First-principles data

With HSE06, we obtain for hydrogen interstitial (H_i) in a-In-Ga-Zn-O with In:Ga:Zn = 1:1:2 (mean over 7 sites with 1×Ga + 1×Zn around each) (remark: a learned potential made the glass; not checked against measurements; in r2SCAN it would probably ionise first at some sites) a lowest single-hop barrier (charge -1, H moves among the metals) of 0.72 eV.
Calculations on H at an interstitial site in low-density amorphous InGaZnO4, ρ = 4.75 g cm⁻³ (average over 6 sites with 1 In around the site) with HSE06 (remark: a learned potential made the glass; not checked against measurements; in r2SCAN it would probably ionise first at some sites; a larger cell would probably lower r2SCAN's barrier at some sites) yield a lowest single-hop barrier (charge -1, from H on metal to a hydroxyl) of 0.93 eV.
With HSE06, we obtain for hydrogen interstitial (H_i) in a-In-Ga-Zn-O with In:Ga:Zn = 2:1:1 (average over 4 sites with 1 In around the site) (remark: a learned potential made the glass; not checked against measurements; in r2SCAN it would probably ionise first at some sites) a lowest single-hop barrier (charge -1, H moves among the metals) of 0.68 eV.
With HSE06, we obtain for a-In-Ga-O (In:Ga = 2:1) containing an H_i defect (average over sites) (remark: a learned potential made the glass; not checked against measurements; only 12 of 32 sites gave a value; in r2SCAN it would probably ionise first at some sites; a larger cell would probably lower r2SCAN's barrier at most sites) a lowest single-hop barrier (charge -1, from H on metal to a hydroxyl) of 1.28 eV.
With HSE06, we obtain for a-In-Ga-O (In:Ga = 1:2) containing an H_i defect (mean over 6 sites with 1×In + 1×Ga around each) (remark: a learned potential made the glass; not checked against measurements; in r2SCAN it would probably ionise first at some sites; a larger cell would probably lower r2SCAN's barrier at most sites) a lowest single-hop barrier (charge -1, from H on metal to a hydroxyl) of 1.42 eV.
With HSE06 (relaxed in HSE06), we obtain for a V_O+2H complex in a-InZnO (In:Zn = 1:1) (average over sites) (remark: a learned potential made the glass; not checked against measurements; a larger cell would probably lower r2SCAN's barrier at most sites) a lowest single-hop barrier (charge 0, from two H on metals to H2) of 1.24 eV and a lowest single-hop barrier (charge 0, from two H on metals to one H on metal and a hydroxyl) of 1.04 eV.
With HSE06 (relaxed in HSE06), we obtain for a-In-Zn-O (In:Zn = 1:3) containing an H_i defect (average over sites) (remark: a learned potential made the glass; not checked against measurements; in r2SCAN it would probably ionise first at some sites; a larger cell would probably lower r2SCAN's barrier at some sites) a lowest single-hop barrier (charge -1, H moves among the metals) of 0.69 eV.
With HSE06, we obtain for oxygen vacancy in amorphous gallium–zinc oxide (Ga:Zn atomic ratio 1:2) (site-averaged, N = 3, O-site neighbors: 4 Zn) (remark: a learned potential made the glass; not checked against measurements) a lowest single-hop barrier (charge +2, the vacancy moves) of 0.73 eV.